First-principles data

[r2SCAN] KAgF₃ (#62): EFG tensor eigenvalue Vzz for K = -1.03 ×10²¹ V/m², (Vxx − Vyy)/Vzz at the K site = 0.94, size of the K NMR quadrupolar coupling CQ = 1.50 MHz, highest ν_NQR(K) = 0.852 MHz, EFG tensor eigenvalue Vzz for Ag = -12.6 ×10²¹ V/m², (Vxx − Vyy)/Vzz at the Ag site = 0.03
[r2SCAN+rVV10] Na4ZnBr6 (Cc): EFG tensor eigenvalue Vzz for Zn = -2.03 ×10²¹ V/m², (Vxx − Vyy)/Vzz at the Zn site = 0.95, size of the Zn NMR quadrupolar coupling CQ = 6.00 MHz, highest ν_NQR(Zn) = 1.60 MHz
[r2SCAN] GdY₃S₆ (#11): EFG tensor eigenvalue Vzz for Gd = -3.73 ×10²¹ V/m², (Vxx − Vyy)/Vzz at the Gd site = 0.88, size of the Gd NMR quadrupolar coupling CQ = 115 MHz, highest ν_NQR(Gd) = 64.2 MHz
[r2SCAN+rVV10] LiCdAsS₄ (#82): EFG tensor eigenvalue Vzz for Li = 0.037 ×10²¹ V/m², (Vxx − Vyy)/Vzz at the Li site = 0.00, size of the Li NMR quadrupolar coupling CQ = 0.035 MHz, highest ν_NQR(Li) = 0.018 MHz, EFG tensor eigenvalue Vzz for Cd = 4.61 ×10²¹ V/m², (Vxx − Vyy)/Vzz at the Cd site = 0.00
[r2SCAN] ScFeC (#12): EFG tensor eigenvalue Vzz for Sc = 2.33 ×10²¹ V/m², (Vxx − Vyy)/Vzz at the Sc site = 0.24, size of the Sc NMR quadrupolar coupling CQ = 12.4 MHz, highest ν_NQR(Sc) = 2.64 MHz, EFG tensor eigenvalue Vzz for Fe = -2.71 ×10²¹ V/m², (Vxx − Vyy)/Vzz at the Fe site = 0.88
[r2SCAN] NaLiTl2F8 (P2/m): EFG tensor eigenvalue Vzz for Na = 0.25 ×10²¹ V/m², (Vxx − Vyy)/Vzz at the Na site = 0.43, size of the Na NMR quadrupolar coupling CQ = 0.629 MHz, highest ν_NQR(Na) = 0.324 MHz, EFG tensor eigenvalue Vzz for Li = -0.20 ×10²¹ V/m², (Vxx − Vyy)/Vzz at the Li site = 0.29
[r2SCAN] Ta₆FeRu₅ (#71): EFG tensor eigenvalue Vzz for Fe = -1.37 ×10²¹ V/m², (Vxx − Vyy)/Vzz at the Fe site = 0.56
[r2SCAN+rVV10] LaAgSnSe3 (Pnma): EFG tensor eigenvalue Vzz for Sn = -6.17 ×10²¹ V/m², (Vxx − Vyy)/Vzz at the Sn site = 0.32
[r2SCAN] Mn₂₂FeC₆ (#225): EFG tensor eigenvalue Vzz for Fe = 1.09 ×10²¹ V/m², (Vxx − Vyy)/Vzz at the Fe site = 0.60, EFG tensor eigenvalue Vzz for C = 0.62 ×10²¹ V/m², (Vxx − Vyy)/Vzz at the C site = 0.38
[r2SCAN] YSc2AlO (P4/mmm): EFG tensor eigenvalue Vzz for Y = -1.43 ×10²¹ V/m², (Vxx − Vyy)/Vzz at the Y site = 0.00, EFG tensor eigenvalue Vzz for Sc = -2.95 ×10²¹ V/m², (Vxx − Vyy)/Vzz at the Sc site = 0.12, size of the Sc NMR quadrupolar coupling CQ = 15.7 MHz, highest ν_NQR(Sc) = 3.35 MHz
[r2SCAN] ErMgAg (#189): EFG tensor eigenvalue Vzz for Mg = -0.18 ×10²¹ V/m², (Vxx − Vyy)/Vzz at the Mg site = 0.37, size of the Mg NMR quadrupolar coupling CQ = 0.866 MHz, highest ν_NQR(Mg) = 0.253 MHz
[r2SCAN+rVV10] Fr₂NaAcI₆ (#225): EFG tensor eigenvalue Vzz for Fr = 0.00 ×10²¹ V/m², EFG tensor eigenvalue Vzz for Na = 0.00 ×10²¹ V/m², EFG tensor eigenvalue Vzz for Ac = 0.00 ×10²¹ V/m², EFG tensor eigenvalue Vzz for I = 6.54 ×10²¹ V/m², (Vxx − Vyy)/Vzz at the I site = 0.00, size of the I NMR quadrupolar coupling CQ = 109 MHz
[r2SCAN] MoFe₄Ni (#216): EFG tensor eigenvalue Vzz for Mo = 0.00 ×10²¹ V/m², EFG tensor eigenvalue Vzz for Fe = -7.04 ×10²¹ V/m², (Vxx − Vyy)/Vzz at the Fe site = 0.00, EFG tensor eigenvalue Vzz for Ni = 0.00 ×10²¹ V/m²
[r2SCAN+rVV10] Sr₆P₃O₂ (#139): EFG tensor eigenvalue Vzz for O = 0.56 ×10²¹ V/m², (Vxx − Vyy)/Vzz at the O site = 0.00, size of the O NMR quadrupolar coupling CQ = 0.348 MHz, highest ν_NQR(O) = 0.104 MHz
[r2SCAN+rVV10] Rb₂Ag₂NpTe₄ (#12): EFG tensor eigenvalue Vzz for Rb = -1.43 ×10²¹ V/m², (Vxx − Vyy)/Vzz at the Rb site = 0.04, size of the Rb NMR quadrupolar coupling CQ = 4.62 MHz, highest ν_NQR(Rb) = 2.31 MHz, EFG tensor eigenvalue Vzz for Ag = -0.98 ×10²¹ V/m², (Vxx − Vyy)/Vzz at the Ag site = 0.37
[r2SCAN] Sr₂Zn₂Ga (#12): EFG tensor eigenvalue Vzz for Ga = 4.78 ×10²¹ V/m², (Vxx − Vyy)/Vzz at the Ga site = 0.37, size of the Ga NMR quadrupolar coupling CQ = 19.8 MHz, highest ν_NQR(Ga) = 10.1 MHz
[r2SCAN] TiRuPdAl (#99): EFG tensor eigenvalue Vzz for Al = -1.07 ×10²¹ V/m², (Vxx − Vyy)/Vzz at the Al site = 0.00, size of the Al NMR quadrupolar coupling CQ = 3.80 MHz, highest ν_NQR(Al) = 1.14 MHz
[r2SCAN+rVV10] C₁₀H₈F₃LiN₄O (#2): EFG tensor eigenvalue Vzz for Li = 0.105 ×10²¹ V/m², (Vxx − Vyy)/Vzz at the Li site = 0.75, size of the Li NMR quadrupolar coupling CQ = 0.102 MHz, highest ν_NQR(Li) = 0.055 MHz, EFG tensor eigenvalue Vzz for O = -18.7 ×10²¹ V/m², (Vxx − Vyy)/Vzz at the O site = 0.82
[r2SCAN+rVV10] Ag3OsI2Br6 (C2/m): EFG tensor eigenvalue Vzz for I = -33.1 ×10²¹ V/m², (Vxx − Vyy)/Vzz at the I site = 0.77, size of the I NMR quadrupolar coupling CQ = 551 MHz, highest ν_NQR(I) = 151 MHz
[r2SCAN] Ca5PdGa2 (I4/mcm): EFG tensor eigenvalue Vzz for Pd = -2.65 ×10²¹ V/m², (Vxx − Vyy)/Vzz at the Pd site = 0.00, size of the Pd NMR quadrupolar coupling CQ = 42.2 MHz, highest ν_NQR(Pd) = 12.7 MHz, EFG tensor eigenvalue Vzz for Ga = -6.02 ×10²¹ V/m², (Vxx − Vyy)/Vzz at the Ga site = 0.02
[r2SCAN] BaAcBiO₄ (#74): EFG tensor eigenvalue Vzz for Ba = -2.72 ×10²¹ V/m², (Vxx − Vyy)/Vzz at the Ba site = 0.13, size of the Ba NMR quadrupolar coupling CQ = 15.5 MHz, highest ν_NQR(Ba) = 7.77 MHz, EFG tensor eigenvalue Vzz for Bi = -6.90 ×10²¹ V/m², (Vxx − Vyy)/Vzz at the Bi site = 0.84
[r2SCAN] Ca₃RhAg₂ (#65): EFG tensor eigenvalue Vzz for Rh = -0.65 ×10²¹ V/m², (Vxx − Vyy)/Vzz at the Rh site = 0.77
[r2SCAN] CoNiZn4 (Cmmm): EFG tensor eigenvalue Vzz for Co = 4.09 ×10²¹ V/m², (Vxx − Vyy)/Vzz at the Co site = 0.75, size of the Co NMR quadrupolar coupling CQ = 41.5 MHz, highest ν_NQR(Co) = 8.36 MHz, EFG tensor eigenvalue Vzz for Ni = -3.26 ×10²¹ V/m², (Vxx − Vyy)/Vzz at the Ni site = 0.52
[r2SCAN+rVV10] Pd₂TiTe₃ (#11): EFG tensor eigenvalue Vzz for Ti = -1.05 ×10²¹ V/m², (Vxx − Vyy)/Vzz at the Ti site = 0.62, size of the Ti NMR quadrupolar coupling CQ = 6.29 MHz, highest ν_NQR(Ti) = 1.29 MHz